{"compound": "amorphous HfO2 film surface with an areal OH density of 6.7/nm²", "system": "reaction O-H* + HfCp(NMe2)3 → O-Hf(C5H5)(NMe2)2* + HNMe2 (HfCp(NMe2)3 = (cyclopentadienyl)tris(dimethylamido)hafnium) at a full inhibitor layer of pivalic acid (bound by tBuCOOH + OH* → C5H9O2* + H2O; 3.3 per nm²), less one molecule per cell,, supercell area of 1.19 nm²", "method": "HSE06-D3(BJ)//r2SCAN+rVV10", "remark": "not checked against measurements; one patch of a glass that a learned potential made", "transition-state energy (relative to the separated reactants) [eV]": 1.17, "activation barrier (from the adsorbed state) [eV]": 2.33, "shift of the transition-state energy by the inhibitor (inhibited less uninhibited surface, each at its best site) [eV]": 2.92, "reaction energy (from the separated reactants to the adsorbed products) [eV]": -0.07, "reaction energy (from the separated reactants to the separated products) [eV]": -0.49}